Calculations on trigonal BaH$_2$CdO$_2$Cl$_2$ (P3m1) with HSE06 yield a computed smallest direct gap of 4.693 eV.
Calculations on LiLaTe2 (R-3m) with RPA@r2SCAN yield an E$_f$ of -1.5 eV per atom.
With SevenNet-0 (machine-learned potential), we obtain for monoclinic YLu$_3$Sb$_2$Se$_2$ (Cm) (on the lattice of YLu3Sb2Te2) a minimum optical phonon frequency ω$_{min}$ at the Γ point (imaginary modes negative) of 26.23 1/cm.
With r2SCAN, we obtain for hexagonal BaSi$_2$ (barium disilicide) (P6/mmm) (-0.5% uniaxial strain along [11-20]) a minimum optical phonon frequency ω$_{min}$ at the Γ point (imaginary modes negative) of -91.30 1/cm.
Calculations on tetragonal Nb$_2$VC$_3$ (P4/mmm) with PBEsol yield an elastic stiffness constant C$_{33}$ of 694.8 GPa, an elastic stiffness constant C$_{44}$ of 176.7 GPa, a Hill-averaged Poisson ratio of 0.223, a longitudinal sound velocity v$_l$ (polycrystalline) of 9.084 km s⁻¹, a polycrystalline shear wave velocity of 5.421 km s⁻¹ and a θ$_D$ from elastic constants of 819.3 K.
Calculations on monoclinic ordered Sn$_{0.5}$Ge$_{0.5}$ (C2/m) with PBEsol yield a density of states within about 0.2 eV of the Fermi energy of 0.045 states/eV per atom.
Calculations on beta-Nb2N (P-31m) with PET-MAD-S 1.6 (machine-learned potential) (remark: without LO-TO splitting) yield a highest-frequency Γ mode without LO–TO splitting of 534 1/cm.
Calculations on Ti3Ru4Ir (R-3m) with SCAN yield a density of states within about 0.2 eV of the Fermi energy of 0.766 states/eV per atom.
With HSE06, we obtain for orthorhombic AlZrTa (Cmme) a computed band gap of 0.0 eV.
With rVV10, we obtain for monoclinic Cu$_2$SbNS$_8$ (C2) a minimum optical phonon frequency ω$_{min}$ at the Γ point (imaginary modes negative) of 37.75 1/cm.
With LDA, we obtain for rhombohedral ordered Ca$_2$AsCl$_{0.5}$I$_{0.5}$ (R$\bar{3}$m) (remark: without LO-TO splitting) a highest-frequency Γ mode without LO–TO splitting of 249 1/cm.
Calculations on orthorhombic Ta$_3$Al$_5$ (Cmmm) with MS2 yield an E$_f$ of -0.2 eV per atom.
Calculations on tetragonal ordered Sn$_{0.125}$Ge$_{0.625}$Si$_{0.25}$ (I$\bar{4}$) with rev-vdW-DF2 yield a volume per atom of 24 A^3/atom.
With LAK, we obtain for tetragonal Hf$_4$CN$_3$ (P4/mmm) a density of states within about 0.2 eV of the Fermi energy of 0.257 states/eV per atom.
Calculations on rhombohedral ordered In$_{0.6}$Al$_{0.4}$P$_{0.4}$Sb$_{0.6}$ (R3m) with HISS yield a computed smallest direct gap of 0.401 eV.
With HSE06, we obtain for orthorhombic TiNb$_2$B$_4$ (Immm) a density of states within about 0.2 eV of the Fermi energy of 0.144 states/eV per atom.